Computed values

formula, case, theory, remark, energy of the activated complex (ref. charge-neutral passivated site alone and free H₂O) [eV]
near-interface Ga dangling bond with three N back-bonds at SiO₂ on both polar faces of Al₀.₂₅Ga₀.₇₅N, "0.6 Å into the Al0.25Ga0.75N from interface 1, the metal face, (0001), of Al0.25Ga0.75N against SiO2, total charge 0, reaction: among the atoms of Ga-H + H2O, a step that breaks Ga-H, Ga-O and O-H and forms Al-O, Ga-O and H-H", r²SCAN+rVV10, one path at one site in one model; a more direct path may be much lower; may include a change elsewhere in the stack; not checked against measurements, -0.59
trivalent Si center back-bonded to two N atoms and one O atom near the Si(001)/Si₄O₅N₂ interface, "1.9 Å into the amorphous Si4O5N2 from interface 1, total charge 0, reaction: Si-Cl + H2O → Si-OH + HCl", HSE06, "one path at one site in one model; more than one step, with one saddle converged; not checked against measurements", 1.62